EAM (force field) gives AgCuAl₆ (P4/mmm) a volume of 16.1 Å³ per atom.